According to DFT (r2SCAN), VCr2B4(001) in Immm, no. 71 has a surface energy γ of 2.72 J m-2.
According to DFT (r2SCAN), In3GeO6(0001) in R-3, no. 148 has a surface energy γ of 0.59 J m-2.
According to DFT (r2SCAN), a (100)-oriented surface of Bi3Ta12O32(AsO4) in Cm, no. 8 has a surface energy γ of 0.91 J m-2.
According to DFT (r2SCAN), m-lithium zirconate(11-1) has a surface energy γ of 1.12 J m-2.
At the r²SCAN+rVV10 level, the (130) surface of K2SiAs2 in Ibam shows a surface energy γ of 0.34 J m-2.
At the DFT (r2SCAN) level, the (001) surface of SrMg8Hg3Zn4S16 in I-4m2 shows a surface energy γ of 0.62 J m-2.
At the DFT (r2SCAN) level, Ag8Cd15Ga8SnS32(01-1) in P1, no. 1 shows a surface energy γ of 0.30 J m-2.
At the r²SCAN+rVV10 level, AgSbS(201) in Pnma, no. 62 shows a surface energy γ of 0.44 J m-2.
According to r²SCAN+U, the (110) surface of CuCr2O4 in I41/amd has a surface energy γ of 1.51 J m-2.
According to DFT (r2SCAN), the (001) surface of Sc4HfN5 in I4/mmm has a surface energy γ of 1.48 J m-2.
At the DFT (r2SCAN) level, GeVF5(110) in C2/c, no. 15 shows a surface energy γ of 0.08 J m-2.
At the DFT (r2SCAN) level, the (011) surface of MnP-type IrSi in Pnma shows a surface energy γ of 1.67 J m-2.
At the DFT (r2SCAN) level, Zr13Zn2(113) in P-1, no. 2 shows a surface energy γ of 1.66 J m-2.
According to r²SCAN+rVV10, SrCu2GeS4(0001) in P3221, no. 154 has a surface energy γ of 0.73 J m-2.
At the DFT (r2SCAN) level, Ag2HgSnTeSe3(101) in P1, no. 1 shows a surface energy γ of 0.24 J m-2.
According to r²SCAN+rVV10, Hf3PSe3(310) in I4132, no. 214 has a surface energy γ of 0.95 J m-2.
At the DFT (r2SCAN) level, Hf5Si4(101) in P41212, no. 92 shows a surface energy γ of 1.99 J m-2.
At the DFT (r2SCAN) level, Mg2Pd5Sn(100) in Pbam, no. 55 shows a surface energy γ of 1.46 J m-2.
At the DFT (r2SCAN) level, NaSrAs(10-11) in P-62m, no. 189 shows a surface energy γ of 0.66 J m-2.
According to DFT (r2SCAN), the (110) surface of Be32OSe31 in P-43m has a surface energy γ of 0.50 J m-2.
According to DFT (r2SCAN), A15 Cr3Ir(210) has a surface energy γ of 2.40 J m-2.
At the DFT (r2SCAN) level, C14 Nb2Ni3Si(11-21) shows a surface energy γ of 2.67 J m-2.
At the DFT (r2SCAN) level, Ba6Ga2O(10-4) in P21/c, no. 14 shows a surface energy γ of 0.40 J m-2.
At the DFT (r2SCAN) level, Mg4Mo2O9(0001) in P-3c1, no. 165 shows a surface energy γ of 0.93 J m-2.